Compound; Space group; Functional; Remark; Result; experimental value
TbBiTe₃; R3m, #160; DFT-HSE06; 4f levels left out; calculated direct band gap 1.47 eV; -
BaPb(BO3)2; R-3; DFT-HSE06; -; "calculated direct band gap 4.23 eV; mass density 5.63 g/cm³; energy relative to competing phases -4 meV per atom"; -
AgAlSnSe₄; I4̄, #82; DFT-HSE06; -; "calculated direct band gap 1.98 eV; calculated E_gap with SO coupling 1.89 eV"; AgAlSnSe4 (tetragonal): band gap 1.85 eV
HgInGaO₄; Imma, #74; DFT-HSE06; -; calculated direct band gap 1.78 eV; -
luzonite-type InGa₃As₄; -; DFT-HSE06; -; calculated direct band gap 1.00 eV; In0.25Ga0.75As (alloy, F-43m): band gap 1.18 eV (film, strained on GaAs, optical measurement)
Li₂ZnSiTe₄; I4̄2m, #121; DFT-HSE06; -; calculated direct band gap 1.82 eV; -
Al₂SiTe; I4̄2d, #122; DFT-HSE06; -; calculated direct band gap 1.57 eV; -
rock-salt CaTe; Fm-3m; DFT-HSE06; -; calculated direct band gap 3.51 eV; -